Calculated properties

- BaSr(O2)2 (space group C2/m): r2SCAN ρ_calc 5.13 g cm⁻³, E_hull (compound itself excluded from the hull) 37 meV/atom, cohesive energy 4.59 eV/atom
- epsilon1-copper germanide (space group Pmmn): OFR2 ρ_calc 8.97 g cm⁻³, density of states at the Fermi level 0.27 per eV per atom
- Sc-V-Re compound Sc2VRe3 (space group R-3m): r2SCAN ρ_calc 11.46 g cm⁻³, E_hull (compound itself excluded from the hull) -7 meV/atom, cohesive energy 6.24 eV/atom, density of states at the Fermi level 0.58 per eV per atom
- In3Te2 (space group P-3m1): r2SCAN ρ_calc 6.08 g cm⁻³, E_hull (compound itself excluded from the hull) 141 meV/atom, cohesive energy 2.59 eV/atom, density of states at the Fermi level 0.46 per eV per atom
- K2CrO3 (potassium chromium oxide) (space group C2/c): r2SCAN+U ρ_calc 3.22 g cm⁻³, E_hull (compound itself excluded from the hull) 14 meV/atom
- Li2MgTiO4 (lithium magnesium titanium oxide) (space group I-4m2): r2SCAN ρ_calc 3.51 g cm⁻³, E_hull (compound itself excluded from the hull) 28 meV/atom, cohesive energy 5.48 eV/atom
- zinc blende SnSi: r2SCAN ρ_calc 4.48 g cm⁻³, E_hull (compound itself excluded from the hull) 149 meV/atom, cohesive energy 3.81 eV/atom
- Ca-Pd-Sn compound CaPdSn (space group Pnma): r2SCAN+rVV10 ρ_calc 6.57 g cm⁻³, E_hull (compound itself excluded from the hull) -45 meV/atom, cohesive energy 4.23 eV/atom, density of states at the Fermi level 0.37 per eV per atom
- orthorhombic lithium gallium sulfide: r2SCAN ρ_calc 2.91 g cm⁻³, E_hull (compound itself excluded from the hull) -103 meV/atom, cohesive energy 3.76 eV/atom; vs experiment: density = 2.94 g/cm³ (calculated X-ray density)
- Zr8C3N4 (space group C2/m): r2SCAN ρ_calc 6.82 g cm⁻³, E_hull (compound itself excluded from the hull) 24 meV/atom, cohesive energy 7.33 eV/atom, density of states at the Fermi level 0.18 per eV per atom
- LuNiO3 (lutetium nickelate) (space group P2_1/c): r2SCAN+U ρ_calc 9.10 g cm⁻³, E_hull (compound itself excluded from the hull) -5 meV/atom
- ZnBe2Te3 (zinc beryllium telluride) (space group Imm2): r2SCAN ρ_calc 5.27 g cm⁻³, E_hull (compound itself excluded from the hull) 11 meV/atom, cohesive energy 3.14 eV/atom